{"formula": "GaPt(001) surface", "sg": "P2_13, cubic", "case": "film thickness 5.0 Å", "xc": "PBE", "γ_surf [J/m2]": 1.0}
{"formula": "MgPbSSe", "sg": "R3m", "case": "(11-20) surface, 4.0 Å film", "xc": "PBE", "γ_surf [J/m2]": 0.2}
{"formula": "Fe2BaS4(100) surface", "sg": "I4/m, tetragonal", "case": "film thickness 10.9 Å", "xc": "r2SCAN+rVV10", "remark": "doubtful: it includes the strain energy of another functional's geometry", "γ_surf [J/m2]": 0.5}
{"formula": "TaC(110) surface", "sg": "F-43m, cubic", "case": "film thickness 6.8 Å", "xc": "revPBE", "remark": "doubtful: it includes the strain energy of another functional's geometry", "γ_surf [J/m2]": 2.0, "measured": "TaC (phase not stated): mean surface energy = 1.29 J/m² (1373 K)"}
{"formula": "Al2CaGe2(11-20) surface", "sg": "P-3m1, trigonal", "case": "film thickness 8.4 Å", "xc": "PBE", "γ_surf [J/m2]": 0.8}
{"formula": "NiPtRu2(010) surface", "sg": "C2/m, monoclinic", "case": "film thickness 5.4 Å", "xc": "SevenNet-l3i5 (machine-learned potential)", "γ_surf [J/m2]": 2.2}
{"formula": "Al3Ga2Sb5(100) surface", "sg": "Imm2, orthorhombic", "case": "film thickness 4.4 Å", "xc": "PBEsol", "γ_surf [J/m2]": 0.5}
{"formula": "LiH", "sg": "Fm-3m", "case": "(001) surface, 10.1 Å film", "xc": "r2SCAN", "γ_surf [J/m2]": 0.4}
{"formula": "B20 RuSi(001) surface", "case": "film thickness 21.3 Å", "xc": "PET-MAD-S 1.6 (machine-learned potential)", "γ_surf [J/m2]": 2.3}
{"formula": "CuAl(001) surface", "sg": "Pmmn, orthorhombic", "case": "film thickness 10.3 Å", "xc": "PET-OMat-S (machine-learned potential)", "γ_surf [J/m2]": 1.3}
{"formula": "GaAlNP", "sg": "P3m1", "case": "(11-20) surface, 7.0 Å film", "xc": "MACE-MPA-0 (machine-learned potential)", "γ_surf [J/m2]": 0.5}
{"formula": "TaTiSiGe(010) surface", "sg": "Cm, monoclinic", "case": "film thickness 7.1 Å", "xc": "PBE", "γ_surf [J/m2]": 1.7}
{"formula": "rutile VO2(100) surface", "case": "film thickness 4.5 Å", "xc": "r2SCAN+rVV10", "remark": "doubtful: it includes the strain energy of another functional's geometry", "γ_surf [J/m2]": 1.1}
{"formula": "ZnO", "sg": "F-43m", "case": "(110) surface, 8.1 Å film", "xc": "rigid-ion Morse (force field)", "γ_surf [J/m2]": 1.3}
{"formula": "Bi2In2Ni3(110) surface", "sg": "C2/m, monoclinic", "case": "film thickness 8.0 Å", "xc": "PBE", "γ_surf [J/m2]": 0.8}
{"formula": "monoclinic ZrO2(001) surface", "sg": "P2_1/c, monoclinic", "case": "film thickness 8.0 Å", "xc": "LDA", "remark": "doubtful: it includes the strain energy of another functional's geometry", "γ_surf [J/m2]": 1.7, "measured": "ZrO2 (monoclinic, P21/c): mean surface energy = 3.4 J/m² (surface enthalpy, anhydrous surface, averaged over facets, calorimetry on nanoparticles)"}